DFT results

1. Al2PAs in P3m1, +3.6% shear strain between [0001] and [1-100]: PBEsol calculated E<sub>g</sub>^dir 1.769 eV
2. HfNbCN in P4/mmm: rev-vdW-DF2 density of states within about 0.2 eV of the Fermi energy 0.359 states/eV per atom, mean Fermi velocity ⟨v<sub>F</sub>⟩ 7.803 10⁵ m/s, Hill-averaged shear modulus G<sub>H</sub> 185.4 GPa, Hill-averaged Young's modulus 459.0 GPa, second-order elastic constant C<sub>11</sub> 551.3 GPa, second-order elastic constant C<sub>12</sub> 233.9 GPa
3. iron arsenic sulfide (FeAsS) in P2<sub>1</sub>/c, +2% (100) biaxial strain, out-of-plane dimension fixed: PBE (remark: doubtful) electron band mass 2.99 m0
4. ordered W<sub>0.5</sub>Mo<sub>0.5</sub>S<sub>2</sub>, 2D sheet: HSEsol calculated E<sub>g</sub>^dir 2.411 eV
5. magnesium plumbide (Mg<sub>2</sub>Pb) in Fm-3m, -2% uniaxial strain parallel to [110]: EAM (force field) (remark: without LO-TO splitting) highest-frequency Γ mode without LO–TO splitting 160 cm-1
6. TiTaW<sub>2</sub> in Cmm2: PET-OMat-S (machine-learned potential) volume per atom 16.8 A^3/atom
7. CaMgF<sub>4</sub> in P4/mmm, biaxial ε<sub>∥</sub> = -1%, (100) plane: PBE0@PBE calculated E<sub>g</sub>^dir 9.198 eV
8. hexagonal diamond Si in P63/mmc, -2.25% biaxial strain in the (0001) plane, other dimensions held: PBEsol average distance from each atom to its closest neighbor 2.310 Å, smallest first-neighbour distance of silicon 2.310 Å, longest Si bond length in the first coordination shell 2.344 Å
9. SnGeSiN4 in Cm, +1% biaxial strain in the (001) plane: GLLB-SC calculated energy gap 2.21 eV
10. triiron aluminide (Fe<sub>3</sub>Al) in Fm-3m: LDA density of states within about 0.2 eV of the Fermi energy 1.025 states/eV per atom, mean Fermi velocity ⟨v<sub>F</sub>⟩ 2.080 10⁵ m/s, spin polarization near the Fermi level -3.84 %, maximum local spin moment 2.237 μ_B [measured: ordered moment 2.14 μB (D03, for Fe, the other Fe site, not Fe1)]
11. ordered TiSi<sub>0.5</sub>Ge<sub>1.5</sub> in Cm: r2SCAN density of states within about 0.2 eV of the Fermi energy 0.514 states/eV per atom
12. ZrTaInC in P-6m2: LAK (remark: doubtful: it includes the strain energy of another functional's geometry) ΔH<sub>f</sub> -0.61 eV atom⁻¹